## Li2EuAlO4 (space group I-42m)
PBEsol results
f → unoccupied band transition energy within Hubbard-I: 8.5 eV

## Rb2KHoF6 (space group Fm-3m)
PBEsol results
f → unoccupied band transition energy within Hubbard-I: 8.2 eV

## Yb2CH2 (space group P-3m1)
PBEsol results
f → unoccupied band transition energy within Hubbard-I: 5.2 eV

## Eu2LiO6Sb (space group R3)
PBEsol results
f → unoccupied band transition energy within Hubbard-I: 8.6 eV

## RbEuHf2O6 (space group P-31m)
PBEsol results
f → unoccupied band transition energy within Hubbard-I: 7.8 eV

## BiEuO4 (space group P2/c)
PBEsol results
f → unoccupied band transition energy within Hubbard-I: 5.9 eV

## YbOBr (ytterbium oxybromide) (space group P4/nmm)
PBEsol results
f → unoccupied band transition energy within Hubbard-I: 7.9 eV

## NaEuMo2O8 (sodium europium molybdate) (space group C2/m)
PBEsol results
f → unoccupied band transition energy within Hubbard-I: 8.0 eV

## Cd5GdPt2 (space group Immm)
PBEsol results
f → unoccupied band transition energy within Hubbard-I: 8.2 eV

## EuIr2 (space group Fd-3m)
PBEsol results
f → unoccupied band transition energy within Hubbard-I: 6.1 eV

## EuBi3O4Br4 (space group P4mm)
PBEsol results
f → unoccupied band transition energy within Hubbard-I: 8.6 eV

## YbSbO4 (space group P2/c)
PBEsol results
f → unoccupied band transition energy within Hubbard-I: 7.1 eV

## Ni4P2Yb (space group P42/mnm)
PBEsol results
f → unoccupied band transition energy within Hubbard-I: 5.5 eV

## As3Sb2U3 (space group P21/m)
PBEsol results
f → unoccupied band transition energy within Hubbard-I: 3.8 eV

## Yb2O3 (space group P-3m1)
PBEsol results
f → unoccupied band transition energy within Hubbard-I: 7.2 eV

## Sm3Tl5 (space group Cmcm)
PBEsol results
f → unoccupied band transition energy within Hubbard-I: 5.7 eV

## DyLiTe2 (space group P2/m)
PBEsol results
f → unoccupied band transition energy within Hubbard-I: 5.3 eV

## LiNdPb6 (space group Fm-3m)
PBEsol results
f → unoccupied band transition energy within Hubbard-I: 5.3 eV

## A-type praseodymium(III) oxide
PBEsol results
f → unoccupied band transition energy within Hubbard-I: 4.7 eV

## Ag4TmZn (space group Cmc21)
PBEsol results
f → unoccupied band transition energy within Hubbard-I: 5.5 eV

## UWC2 (space group Pnma)
PBEsol results
f → unoccupied band transition energy within Hubbard-I: 2.6 eV

## L21 Au2InSm
PBEsol results
f → unoccupied band transition energy within Hubbard-I: 5.6 eV

## Al2NiYb (space group Cmcm)
PBEsol results
f → unoccupied band transition energy within Hubbard-I: 5.9 eV

## Sm3Bi (space group Pm-3m)
PBEsol results
f → unoccupied band transition energy within Hubbard-I: 5.2 eV